Computed values

When a Zn atom (bonded to 4 O; 3.73 Å from the defect) at an O vacancy (charge +2; the missing O was bonded to 1 In, 2 Ga and 1 Zn; nearest metals Ga at 1.9 Å, Ga at 2.0 Å, Zn at 2.1 Å, In at 2.5 Å and Zn at 3.7 Å) in amorphous InGaZnO4 with a low mass density of 5.24 g cm⁻³ is calculated with LAK on r²SCAN geometries (remark: such values missed their lab check; a learned potential made the glass; includes a lasting rearrangement of the glass), the QCC C_Q for Zn-67 is 24.6 MHz.
When the reaction [C5H13O2Si]* + Mo(PhEt)2 → [C5H13O2Si]Mo(PhEt)* + PhEt (Mo(PhEt)2 = bis(ethylbenzene)molybdenum) at a full inhibitor layer of trimethoxy(propyl)silane (bound by Si(nPr)(OMe)3 + H* → SiC5H13O2* + CH4O; 2.8 per nm²) on a-SiO2 with a surface OH coverage of 4.1 per nm² (1.45 nm² supercell, gas pressure 10 Pa) is calculated with transition-state theory on optB88-vdW//r²SCAN+rVV10 (remark: not checked against measurements; from a constrained structure, not a true saddle; one patch of a glass that a learned potential made; the slab has a lower form; with estimated vibrations), the Arrhenius activation energy of the reaction from the adsorbed state at 250 °C is 2.82 eV, the log k (base 10, k in s⁻¹) for the surface reaction from the adsorbed state at 250 °C is -14.4 and the log10 of the reactive sticking probability at 250 °C is -24.6.
We ran r²SCAN+rVV10 on the etch step F2(g) → F (on a further Si and a further Si) + F (on the site's neighbour Si), with the surface's Si-Si parted (the first reaction of F2 near the C-Si back bond of (*Si)2(*SiF)CF; C in place of the reacting Si atom) on Si(100)-(2×1), with one F on each dimer atom (1.18 nm² cell) and found that its TS bond distance of the F–F bond cleaved in the reaction is 1.43 Å.
When interstitial Ni in wurtzite aluminium nitride (in the most stable geometry along its diffusion pathway) is calculated with PBEsol (remark: not checked against measurements), the relaxation volume of the defect with charge +2, electron chemical potential at the VBM is 8.2 Å3 and the relaxation volume for q = +2, EF at the CBM is 21.4 Å3.
We ran PBE0-D3(BJ)//ωB97X-D3(BJ) on dissociative electron attachment to gas-phase SnBrI2 yielding SnBrI⁻ + I (remark: not checked against measurements) and found that its thermodynamic threshold energy at 0 K is -0.75 eV.
When the reaction MoCl5 → MoCl4* + Cl* at a full inhibitor layer of aniline (bound by aniline → C6H6N* + H*; 1.7 per nm²), less one molecule per cell, on bare amorphous HfO2 (1.19 nm² cell) is calculated with r²SCAN+rVV10 (remark: not checked against measurements; one patch of a glass that a learned potential made; the reference layer relaxed to a lower form), the apparent activation energy relative to the separated reactants is -2.80 eV, the energy barrier with respect to the adsorbed state is 0.52 eV and the reaction energy before product desorption, relative to the separated reactants is -3.19 eV.
When the gas-phase reaction Ru(acac)2(cod) → Ru(acac)2 + cod (acac: acetylacetonato, cod: 1,5-cyclooctadiene) is calculated with a collision-limit estimate on r²SCAN-D4//PBE0-D3(BJ) (remark: not checked against measurements), the log10(k∞,max/s⁻¹) at 200 °C is -3.9, the log10(k∞,max/s⁻¹) at 300 °C is 0.6 and the log10(k∞,max/s⁻¹) at 400 °C is 3.7.
We ran r²SCAN+rVV10 on Hf0.5Zr0.5O2 + 6.25 at.% Ti (cation basis), orthorhombic Pbca, antipolar (in-plane cell vectors of the polar phase's (111) plane scaled by +3% biaxial strain, own orientation of lowest energy, one special quasi-random Hf15Zr15Ti2O64 cell) and found that its mean net Bader charge of Ti is 2.35 e, its mean net Bader charge of Hf is 2.73 e, its mean net Bader charge of Zr is 2.69 e and its mean net Bader charge of O is -1.34 e.
When a free-standing (110) slab, 1.9 nm thick, of cubic RuAl (ruthenium monoaluminide) in Pm-3m ([1-10] transport, 9 ML slab, 300 K) is calculated with PBEsol + non-self-consistent spin-orbit coupling on rescaled r²SCAN geometries (remark: not checked against measurements; functionals differ widely on its moments), the ballistic conductance per unit width is 20.9 G₀/nm, the ballistic conductance per unit cross-sectional area is 0.855 ×10¹⁵ S/m², the ballistic G/A as a fraction of the bulk value is 0.640 and the conductivity relative to bulk at the same constant relaxation time is 0.496.
When a Zn atom (neighbours O at 2.00, 2.05, 2.10, 2.19 and 2.24 Å; nearest metal Zn at 2.93 Å) in amorphous In-Zn oxide (In:Zn = 1:2) (defect-free, quenched sample 2) is calculated with r2SCAN (remark: not checked against measurements; a learned potential made the glass), the initial-state chemical shift of the Zn 1s binding energy from its mean in the defect-free film is -0.22 eV.
We ran RPBE//rev-vdW-DF2 on the reaction SiH2Cl2* → SiHCl2* + H* on Si-terminated CoSi2(111) precovered with 5.4 SiCl per nm² (1.12 nm² cell) (remark: not checked against measurements) and found that its reaction energy for separately adsorbed reactants and products is 0.04 eV.
We ran RPBE//rev-vdW-DF2 on the reaction Mo((CH3)3CN)2(N(CH3)2)* → Mo((CH3)3CN)2* + N(CH3)2* on Mo(111) (remark: this method puts whole depositions too far uphill) and found that its reaction energy for separately adsorbed reactants and products is -0.65 eV.